Calculated properties

formula; space group; case; method; result
FeAs2O6; P-31m; (0001) surface, slab: large; the study of adsorption in HSE06 (starting from r2SCAN's structures); HSE06 adsorption energy of OH 0.01 eV
YAu2Al3; C2/m, No. 12; (1 1 -3)-oriented surface; the study of adsorption in HSE06 (starting from r2SCAN's structures); "HSE06 adsorption energy of OH -1.49 eV; ΔE_Cl* (HSE06) -1.78 eV; HSE06 adsorption energy of Cl relative to that of OH -0.287 eV"
wolframite InTaO4; P2/c; (010) surface; the study of adsorption in HSE06 (starting from r2SCAN's structures); HSE06 adsorption energy of OH 2.21 eV
Ba4Mo3O10; I4/mmm, No. 139; (0 0 1)-oriented surface; the study of adsorption in HSE06 (starting from r2SCAN's structures); HSE06 adsorption energy of OH -0.46 eV
NiVO4; C2/c, No. 15; (0 0 1)-oriented surface, slab: large; the study of adsorption in HSE06 (starting from r2SCAN's structures); HSE06 adsorption energy of OH 1.209 eV
Y2Mo4O15; P21/c; (100) surface; the study of adsorption in HSE06 (starting from r2SCAN's structures); HSE06 adsorption energy of OH 2.13 eV
MgFeGaO4; Imma, No. 74; (1 1 0)-oriented surface, slab: large; the study of adsorption in HSE06 (starting from r2SCAN's structures); HSE06 adsorption energy of OH -0.03 eV
NiO; Fm-3m; (210) surface, slab: large; the study of adsorption in HSE06 (starting from r2SCAN's structures); HSE06 adsorption energy of OH 0.53 eV
HgWO4; C2/c, No. 15; (1 1 0)-oriented surface; the study of adsorption in HSE06 (starting from r2SCAN's structures); HSE06 adsorption energy of OH 2.24 eV
SrAu2Zn9; I41/amd; (110) surface; the study of adsorption in HSE06 (starting from r2SCAN's structures); "HSE06 adsorption energy of OH -1.05 eV; ΔE_Cl* (HSE06) -1.83 eV; HSE06 adsorption energy of Cl relative to that of OH -0.784 eV"
AlTiN2; P4/mmm, No. 123; (1 1 0)-oriented surface; the study of adsorption in HSE06 (starting from r2SCAN's structures); HSE06 adsorption energy of OH -1.602 eV
ilmenite-type NaNbO3; R-3, No. 148; (0001)-oriented surface; the study of adsorption in HSE06 (starting from r2SCAN's structures); HSE06 adsorption energy of OH 2.45 eV